## α-aluminium oxide, N<sub>O</sub>-N<sub>O</sub> complex
PBE0 results
remark: N_O–N_O(+4) may not be converged; the host may rearrange around N_O–N_O(+3); the host may rearrange around N_O–N_O(+4)
trap level E<sub>t</sub> − E<sub>v</sub> (+3/+4): 1.01 eV

## CdS<sub>2</sub>Zn in No. 115, point defect S<sub>i</sub>
HSE06 results
trap level E<sub>t</sub> − E<sub>v</sub> (0/+1): 0.50 eV
trap depth E<sub>c</sub> − E<sub>t</sub> (0/+1): 2.04 eV

## In<sub>2</sub>SeTe<sub>2</sub> in No. 9, point defect Mg<sub>In</sub>, crystallographic site 4a located at 0, 0.09, 0
r²SCAN+rVV10 with HSE06 band edges results
trap level E<sub>t</sub> − E<sub>v</sub> (−1/0): 0.05 eV
trap depth E<sub>c</sub> − E<sub>t</sub> (−1/0): 1.64 eV

## luzonite-type Ga<sub>3</sub>InP<sub>4</sub>, (110) face, P-terminated, with 2 Ga beneath, from the bulk band edges
r2SCAN results
electron affinity: 3.95 eV

## CuAuGa2O4 in P-6m2, O vacancy, site 2h at 1/3 2/3 0.32, in the growth that favours it most
r²SCAN with HSE06 band edges results
remark: further charges may be stable
E<sub>f</sub>(q = 0, E<sub>F</sub> = E<sub>VBM</sub>): 1.77 eV

## MgMn(CO3)2 in R-3, (01-12) surface, ending in half a plane of C2O2 over 2 O
r²SCAN+U results
computed band gap energy at the crystal face: 4.51 eV

## GaVO<sub>4</sub> (gallium orthovanadate) in No. 63, point defect Vac<sub>Ga</sub>, in the growth limit that most favours this defect
r²SCAN with HSE06 band edges results
remark: further charges may be stable
defect formation energy with E<sub>F</sub> halfway between the VBM and CBM: 3.99 eV

## trirutile zinc tantalate, point defect Co<sub>Zn</sub>
r²SCAN with HSE06 band edges results
remark: further charges may be stable
trap level E<sub>t</sub> − E<sub>v</sub> (−1/0): 3.79 eV
trap depth E<sub>c</sub> − E<sub>t</sub> (−1/0): 0.67 eV

## HfRu<sub>2</sub>Si in No. 225, point defect Ga<sub>Si</sub>
r²SCAN with HSE06 band edges results
remark: Its formation energy is below zero at every Fermi level, so either the crystal takes up this defect in bulk, or a competing phase that would limit it isn't listed
trap level E<sub>t</sub> − E<sub>v</sub> (−1/0): 0.00 eV
trap depth E<sub>c</sub> − E<sub>t</sub> (−1/0): 0.84 eV

## CrN<sub>3</sub>Sr<sub>2</sub> in No. 2, point defect P<sub>N</sub>, Wyckoff 2i, x = 0.13, y = 0.35, z = 0.74, growth conditions giving the defect its lowest formation energy
r²SCAN with HSE06 band edges results
defect formation energy with E<sub>F</sub> halfway between the VBM and CBM: 1.47 eV

## Ga<sub>7</sub>InO<sub>12</sub> in No. 2, (100) face, O-terminated, with Ga, O and Ga beneath, from the bulk band edges
HSE06 results
ionization potential (IP): 9.19 eV

## AlDy<sub>2</sub>Ni<sub>2</sub> in No. 71, (101) face, terminated by half a layer of Ni, with Dy beneath
r2SCAN results
surface formation energy: 1.60 J/m²